Computed values

Crystal; Symmetry; Case; Functional; Result
PtRb2S2; Immm; evaluated at temperature T = 300 K; r2SCAN+rVV10; "median group velocity vg of the heat carriers in the direction of maximum thermal conductivity 2.2 km/s; median heat-carrier lifetime in the most thermally conductive direction 8.6 ps"
ordered Ba0.5Sr0.5As2; Pm; evaluated at temperature T = 300 K; r2SCAN+rVV10; "median group velocity of heat-carrying phonons along the direction of lowest thermal conductivity 1.2 km/s; median phonon lifetime (heat-carrying modes, minimum-κ direction) 13 ps"